r2SCAN+U+rVV10 run on Al2 Br2 I6 Mn1 (space group C2/m, #12) finished: Neel temperature = 2.8 K, mean field temperature = 3.9 K, Curie Weiss temperature = -3.9 K, magnon bandwidth = 0.40 meV, fastest magnon speed = 0.33 km/s, slowest magnon speed = 0.23 km/s